DFT results

Carbon substituting for fluorine (CF) in sellaite (magnesium fluoride) (atoms exchanged with reservoirs of the pure elements) was studied in r2SCAN with HSE06 band edges (remark: not checked against measurements), where its formation energy with Fermi level in mid gap equals 11.39 eV and its most stable charge with Fermi level in mid gap equals 0.00 e.

Within HSE06, germanium substituting for aluminum (GeAl) in Al3 N4 Y1 [#8] (ordered alloy, Wyckoff position 2a, coordinated by 4 N at an average distance of 1.96 Å, chemical potentials referenced to the elemental phases) (remark: not checked against measurements) is found to have a formation energy with Fermi level in mid gap of 2.41 eV, a most stable charge with Fermi level in mid gap of 1 e, a formation energy with Fermi level at valence band top (charge +1) of 0.54 eV and a formation energy with Fermi level at valence band top (charge -1) of 6.36 eV.

Li on In's site in zinc-blende InP [F-43m] (with the pure elements as reservoirs) was studied in rev-vdW-DF2 with HSE06 band edges (remark: not checked against measurements), where its formation energy with Fermi level in mid gap equals 0.70 eV and its most stable charge with Fermi level in mid gap equals -2 e.

Within HSE06, molybdenum substituting for tin (MoSn) in alpha-tin monoxide [#129] (atoms exchanged with reservoirs of the pure elements) (remark: an unsure finite-size correction; a hybrid suits this metal reservoir poorly; not checked against measurements) is found to have a formation energy with Fermi level in mid gap of 1.61 eV, a most stable charge with Fermi level in mid gap of 0.00 e, a formation energy with Fermi level at valence band top (charge +1) of 1.51 eV and a formation energy with Fermi level at valence band top (charge 0) of 1.61 eV.